First-principles data

Compound	Space group	System	observed	Method	Remark	Result
ordered Al1.5In0.5S3	Cm	-	-	PET-OMat-S+D3(BJ) (machine-learned potential)	-	highest zone-centre vibration of the computed cell 515.8 cm⁻¹; energy of mixing from In2S3 and Al2S3 in the I41md structure -2.732 meV/atom
mercury(II) fluoride	Fm-3m	-	formation enthalpy = -422.6 kJ/mol (cubic, 298 K)	DFT-LDA	-	formation energy -1.63 eV/atom
Na2YScSe2S2	P2/m	-	-	MACE-MPA-0 (machine-learned potential)	-	formation energy -1.72 eV/atom
Li2InAlSe4	I-4	-	-	HISS	-	elastic constant C33 56.55 GPa; elastic constant C44 27.66 GPa; highest zone-centre vibration of the computed cell 370.5 cm⁻¹; Poisson's ratio (Hill average) 0.297; longitudinal speed of sound in a polycrystal 3.983 km/s; transverse speed of sound in a polycrystal 2.141 km/s
Sc4CSe3	Cmmm	-	-	DFT (PBEsol)	-	volume 17.8 Å³/atom
AlBAs2	R3m	biaxial ε∥ = +2%, (0001) plane	-	TPSS	-	energy relative to the unstrained cell 8.026 meV/atom; mean in-plane stress, positive in tension 3.361 GPa
Ag2InSnSb2	Cm	-	-	DFT (PBEsol)	doubtful	energy of mixing from AgInSb and AgSnSb in the Ima2 structure -4.111 meV/atom
K5CuSbAs	R3m	-	-	DFT (PBEsol)	doubtful	hole mass (harmonic mean over directions) 1.139 m_e
Ti3Si4	I4/mmm	-	-	r2SCAN meta-GGA	-	volume 14.6 Å³/atom
ordered In0.2Ga0.8As	R3m	-	-	GFN1-xTB (tight binding)	-	volume 24.3 Å³/atom
Ag5Pt	Cmmm	-	-	HSE06 hybrid DFT	-	density of states within about 0.2 eV of the Fermi level 0.221 states/eV per atom
SrCdS2O8	P-3m1	-	-	r2SCAN meta-GGA	-	electron effective mass 0.60 m_e
RbKBr2F2	Cmcm	-	-	r2SCAN meta-GGA	-	volume 25.4 Å³/atom
Mg2Pb3S4Se	R3m	-	-	HSE06 hybrid DFT	-	theoretical band gap 1.68 eV
GaPTe3Se	P1	-	-	HSE06 hybrid DFT	-	volume 32.4 Å³/atom
V3Zn	Cmmm	-	-	DFT (PBEsol)	-	formation energy -0.02 eV/atom